Simulation summary

## gas-phase ion-pair formation e⁻ + AlH2(OEt) → AlH(OEt)⁺ + H⁻ + e⁻
CCSD(T)//ωB97X-D3(BJ) results
remark: not checked against measurements
thermodynamic energy threshold E_thr at 0 K: 9.60 eV

## reaction Rh(cod)(Cp)* → Rh(Cp)* + cod* on Rh(111), cod: 1,5-cyclooctadiene
optB88-vdW//rev-vdW-DF2 results
remark: this method puts whole depositions too far uphill
Δ_rE for separately adsorbed species: -1.22 eV

## perovskite-phase SrHfO3 with Ca occupying 2 of the Sr sites in 8 formula units, one special quasirandom structure, stress-free
PBEsol results
remark: not checked against measurements
energy with respect to 0.75 SrHfO3 + 0.25 CaHfO3 in their perovskite phases: 35.4 meV per formula unit

## the gas-phase dissociation [(AlMe2Cl)2]⁺ → AlMe2Cl⁺ + AlMe2Cl
ωB97M-V//ωB97X-D3(BJ) results
remark: not checked against measurements
D(0 K): 1.93 eV